Computed values

We ran B2GP-PLYP-D3(BJ)//ωB97X-D3(BJ) on the unimolecular decomposition of AlCl(OSiH3)(g) to Al(OSiH3)(g) and Cl(g) (remark: not checked against measurements) and found that its dissociation energy at 0 K is 2.96 eV.

We ran r2SCAN on an O atom (neighbours Ga at 1.83 Å (which has 3 O), Ga at 1.85 Å (4 O), Zn at 2.04 Å (4 O); 3.05 Å from the defect) at an O vacancy holding one H (charge 0; as H on metal; the missing O was bonded to 2 Ga and 1 Zn; nearest metals Ga at 1.8 Å, Ga at 2.0 Å, Zn at 2.4 Å, Ga at 3.6 Å and Ga at 3.7 Å) in gallium zinc oxide (amorphous, 1 Ga per 1 Zn) (remark: not checked against measurements; a learned potential made the glass; this form is never the stable one in HSE06) and found that its isotropic hyperfine interaction constant of the ¹⁷O nucleus is -37.0 MHz, its ¹⁷O hyperfine coupling Axx (smallest-magnitude principal value) is -26.8 MHz, its intermediate-magnitude principal component of the oxygen-17 hyperfine interaction is -27.3 MHz and its largest-magnitude principal component of the oxygen-17 hyperfine interaction is -57.0 MHz.